## monoclinic Al2 B1 Cu4 In1 S8 (C2, no. 5)
B3PW91 results
remark: doubtful: it includes the strain energy of another functional's geometry
energy of mixing from Cu2AlBS4 and Cu2AlInS4 in the I-4 structure: 40.13 meV/atom